Computed values

Within our DFT code (r²SCAN), GaP:Be ([Be] = 10^19 cm⁻³, growth temperature 750 °C, anion share 0) is found to have a common logarithm of the number of holes per cubic centimeter of 19.00 and a dopant supersaturation of -0.000890 eV. GaAs:Zn ([Zn] = 10^18.94 cm⁻³, growth temperature 600 °C, anion share 0.55) was studied in HSE (33% exact exchange) defect energies in mass action, where its common logarithm of the number of holes per cubic centimeter equals 18.94, its common logarithm of the compensating charge per cubic centimetre equals 13.45 and its dopant supersaturation equals -0.215 eV. Within HSE06 defect energies in mass action, WSe2 with 20% MoSe2, doped with 10^20.65 cm⁻³ Nb, grown at 1100 °C with anion share 0.75 and 10^−4 bar of hydrogen, annealed at 550 °C is found to have a common logarithm of the number of holes per cubic centimeter of 20.65 and a dopant supersaturation of -0.247 eV. SnS, doped with 10^15.8 cm⁻³ Li, grown at 400 °C with anion share 1 and 10^−2.5 bar of hydrogen, annealed at 275 °C was studied in HSE (33% exact exchange) defect energies in mass action (remark: hydrogen from H2 or its compound with the anion, whichever gives it the lower chemical potential), where its common logarithm of the number of holes per cubic centimeter equals 18.69, its common logarithm of the compensating charge per cubic centimetre equals 12.02, its solid solubility as log10(atoms/cm³) equals 19.68 and its dopant supersaturation equals -0.667 eV. Within HSE (33% exact exchange) defect energies in mass action, InP:Zn ([Zn] = 10^16.72 cm⁻³, growth temperature 850 °C, anion share 0.48) is found to have a common logarithm of the number of holes per cubic centimeter of 16.71, a solid solubility as log10(atoms/cm³) of 19.36 and a dopant supersaturation of -0.839 eV. Within VASP (PBEsol with hybrid band edges), lithium-doped ZnSe containing 50 mol% ZnTe, with a dopant concentration of 10^16 cm⁻³, grown at 800 °C and anion share 0.5 is found to have a common logarithm of the number of holes per cubic centimeter of 15.92, a common logarithm of the compensating charge per cubic centimetre of 15.12, a solid solubility as log10(atoms/cm³) of 20.52 and a dopant supersaturation of -0.911 eV. Within HSE06 defect energies in mass action, GaSe:Zn ([Zn] = 10^17.5 cm⁻³, growth temperature 900 °C, anion share 1) is found to have a common logarithm of the number of holes per cubic centimeter of 15.96 and a dopant supersaturation of -0.115 eV. Within VASP (PBEsol with hybrid band edges), MoSe2:Nb ([Nb] = 10^20.6 cm⁻³, growth temperature 1025 °C, anion share 1) is found to have a common logarithm of the number of holes per cubic centimeter of 20.60, a solid solubility as log10(atoms/cm³) of 20.42 and a dopant supersaturation of 0.171 eV. Within HSE (33% exact exchange) defect energies in mass action, GaAs:Zn ([Zn] = 10^19.2 cm⁻³, growth temperature 850 °C, anion share 0.48) is found to have a common logarithm of the number of holes per cubic centimeter of 19.20, a solid solubility as log10(atoms/cm³) of 20.00 and a dopant supersaturation of -0.374 eV. Within VASP (PBEsol with hybrid band edges), WSe2, doped with 10^20.7 cm⁻³ Nb, grown at 1100 °C with anion share 0.55 and 10^0 bar of hydrogen is found to have a common logarithm of the number of holes per cubic centimeter of 20.66, a solid solubility as log10(atoms/cm³) of 20.93 and a dopant supersaturation of -0.130 eV. WS2, doped with 10^19.6 cm⁻³ Nb, grown at 600 °C with anion share 0 was studied in HSE06 defect energies with mass action, where its common logarithm of the number of holes per cubic centimeter equals 18.48 and its dopant supersaturation equals 0.0163 eV. Within VASP (PBEsol with hybrid band edges), phosphorus-doped ZnTe containing 5 mol% MgTe, with a dopant concentration of 10^17.1 cm⁻³, grown at 700 °C and anion share 1 is found to have a common logarithm of the number of holes per cubic centimeter of 17.07, a common logarithm of the compensating charge per cubic centimetre of 13.52 and a dopant supersaturation of -0.174 eV.